Calculated properties

monoclinic NbTe2, Na-for-Nb substitution (site 2 of 2), site fraction 1/9; r²SCAN; substitution energy E_sub 1.7 eV
AlCuAg2Sc4 (R-3m, #166), Mg-for-Ag substitution, site fraction 1/8; GGA-PBEsol; substitution energy E_sub 0.5 eV
PbSe2 (I4/mcm, #140), Be-for-Pb substitution, site fraction 1/8; HSE06 (remark: doubtful); substitution energy E_sub 0.7 eV
IrPd3Al4 (R3), Si substituting for Al (next to 6 Al, 2 Ir and 5 Pd), 1 in 16; HSE06; substitution energy E_sub 0.4 eV
InCu4Au (F-43m, #216), Pb-for-In substitution, site fraction 1/4; AM05 (remark: doubtful: it includes the strain energy of another functional's geometry); substitution energy E_sub 0.7 eV
ordered Si0.5Ge0.5 (P-4m2, #115), Bi-for-Ge substitution (next to 4 Si), site fraction 1/32; HSE06 (remark: doubtful: it includes the strain energy of another functional's geometry); substitution energy E_sub 1.7 eV
Ga2Sr3GeSi (C2, #5), As-for-Ge substitution, site fraction 1/5; r2SCAN+D3(BJ) (remark: doubtful: it includes the strain energy of another functional's geometry); substitution energy E_sub -0.7 eV
Ni3CoGe2Si2 (Amm2, #38), Ir-for-Co substitution, site fraction 1/4; MACE-MPA-0 (machine-learned potential); substitution energy E_sub 0.0 eV
chalcopyrite GaAgSe2, Co-for-Ag substitution, site fraction 1/8; PET-OMat-S (machine-learned potential); substitution energy E_sub 0.9 eV
Hf2Zr2VS10 (C2/m), Ti substituting for Zr, 1 in 4; r2SCAN+rVV10 (remark: doubtful: it includes the strain energy of another functional's geometry); substitution energy E_sub 0.9 eV
Ag3NbS4 (P-43m), Zn substituting for Ag, 1 in 12; r2SCAN+D3(BJ)-ATM; substitution energy E_sub -0.1 eV
BaMoO4 (C2/c), Si substituting for Mo, 1 in 4; LDA (remark: doubtful: it includes the strain energy of another functional's geometry); substitution energy E_sub 3.1 eV
Al2Pt2Ba (Cmme, #67), Hg-for-Al substitution (4-fold site), site fraction 1/12; GGA-PBEsol; substitution energy E_sub 0.9 eV
InIrY2 (P4/mmm, #123), Hg-for-In substitution, site fraction 1/8; MS0 (remark: doubtful: it includes the strain energy of another functional's geometry); substitution energy E_sub -0.2 eV
Sc7NiCl12 (R-3), Ca substituting for Sc (next to 6 Cl), 1 in 14; MACE-MPA-0 (machine-learned potential); substitution energy E_sub -1.2 eV
Mo3S4 (R-3, #148), Cl-for-S substitution (3-fold site), site fraction 1/16; r2SCAN+D3(BJ); substitution energy E_sub -0.5 eV
CrScO4 (Cmcm, #63), Mo-for-Cr substitution, site fraction 1/6; GGA-PBEsol; substitution energy E_sub -0.5 eV
AlB2N3 (Pm, #6), C-for-N substitution (site 4 of 6), site fraction 1/36; rev-vdW-DF2 (remark: doubtful: it includes the strain energy of another functional's geometry); substitution energy E_sub 3.8 eV
CoV7 (Im-3m, #229), Zr-for-vanadium substitution (next to 8 V), site fraction 1/28; PET-OMat-S (machine-learned potential); substitution energy E_sub 1.3 eV
CoNbHfSi2 (C2/m, #12), Ge-for-Si substitution (next to 3 Co, 4 Hf, 1 Nb and 1 Si), site fraction 1/12; MS1 (remark: doubtful: it includes the strain energy of another functional's geometry); substitution energy E_sub 0.4 eV
Al3ZnAg4Ca2 (P-4m2, #115), Pb-for-Ag substitution (site 3 of 3), site fraction 1/16; GGA-PBEsol; substitution energy E_sub 0.1 eV
Mg2GeO4 (I41/amd, #141), Ni-for-Mg substitution, site fraction 1/8; HSE06 (remark: doubtful: it includes the strain energy of another functional's geometry); substitution energy E_sub 2.6 eV
AlIr7 (Fm-3m, #225), Zn-for-Al substitution, site fraction 1/4; GGA-PBEsol; substitution energy E_sub 1.5 eV
Ba2SiS4 (P21/m, #11), Al-for-Si substitution, site fraction 1/4; PET-OMat-S (machine-learned potential); substitution energy E_sub 0.3 eV